Simulation summary

formula & symmetry & system & method & remark & result \\
\hline
SrCa2Te3 & P-3m1 & - & HSE06 hybrid DFT & - & computed direct band gap 3.369 eV \\
tetragonal Rb2TeO4 & I4/mmm & - & LAK & doubtful: it includes the strain energy of another functional's geometry & heat of formation -1.6 eV/atom \\
hexagonal CuLiV4C2 & P-6m2 & - & HISS & - & density of states within about 0.2 eV of the Fermi energy 0.564 states/eV per atom \\
orthorhombic AgPt2Y2 & Immm & with the lattice vectors of Y2Pt2Cu & r2SCAN meta-GGA & doubtful: the average over energy may be far from the value at the Fermi level itself, and can even change the other way & density of states within about 0.2 eV of the Fermi energy 0.535 states/eV per atom \\